Computed values

crystal & symmetry & system & functional & result \\
\hline
CoIr2Mo & Cmcm & +1.5% biaxial strain in (001), no Poisson relaxation & PET-OMAD-S (machine-learned potential) & strain energy 13.39 meV atom⁻¹; avg. in-plane stress (+ = tension) 10.43 GPa \\
BaO12S4Sc2 & P-1 & - & HSE06 & atomic volume 15 Å³ per atom \\
AlB4NP4 & R3m & - & r²SCAN & mass density 2.882 g/cm³; average distance from each atom to its closest neighbor 1.901 Å; a 3.197 Å; cell parameter along the c axis 40.64 Å; mean Al-site bond distance (CN = 4) 2.257 Å \\
AuF6GaK2 & C2/m & - & PET-MAD-S 1.6 (machine-learned potential) & atomic volume 18 Å³ per atom \\